Cl substituting for Si at the coincidence interface of B20 CoSi(001) with O-terminated α-quartz SiO2(0001), one solute atom per 1.54 nm², matched at 8:7 surface cells, rotated by 0°, SiO2 strained by 2.9% and 1.8%
functional: DFT-PBEsol
remark: not checked against measurements; an idealized interface, with no sites tried inside the SiO2; the partner has distorted; the host has moments that may be an artifact; the interface was relaxed in a higher electronic state; the solute relaxes over 1 Å off that site
segregation energy at the most stable site, relative to a substitutional site in bulk CoSi (negative = favorable segregation): -4.15 eV